Formula, Case, Functional, Remark, Spin-up specific resistance [fΩ m²], "Specific resistance, ↓ spin channel only [fΩ m²]"
Co at the Σ9 (221)[1-10] symmetric tilt boundary in face-centred cubic Ir, "substitutional at Ir site, 1.13 solute atoms/nm²", LDA + Landauer transport, the same calculation in r2SCAN missed its lab check on pure metals' clean boundaries; what a magnetic solute adds depends strongly on the functional; may not be converged, 1.30, 1.23